Calculated properties

PBEsol run on trigonal GaAlAsSb [P3m1, no. 156] finished: elastic constant C33 = 127.8 GPa, elastic constant C44 = 27.06 GPa
PBE run on rhombohedral GaAlN2 [R3m, no. 160] finished: elastic constant C33 = 395.6 GPa, elastic constant C44 = 94.73 GPa, Poisson's ratio (Hill average) = 0.247, Vickers hardness (empirical estimate) = 16.73 GPa, longitudinal speed of sound in a polycrystal = 8.453 km/s, transverse speed of sound in a polycrystal = 4.896 km/s
r²SCAN+rVV10 run on hexagonal WMoTe4 [P-6m2, no. 187] finished: elastic constant C33 = 43.95 GPa, elastic constant C44 = 18.67 GPa, Poisson's ratio (Hill average) = 0.192
PBEsol run on trigonal CSi5 [P3m1, no. 156] finished: elastic constant C33 = 264.7 GPa, elastic constant C44 = 55.20 GPa, Poisson's ratio (Hill average) = 0.267, Vickers hardness (empirical estimate) = 8.420 GPa, longitudinal speed of sound in a polycrystal = 8.306 km/s, transverse speed of sound in a polycrystal = 4.680 km/s